tetragonal K2FeGeTe4 (#121)
functional: r2SCAN+rVV10
formation energy: -0.57 eV/atom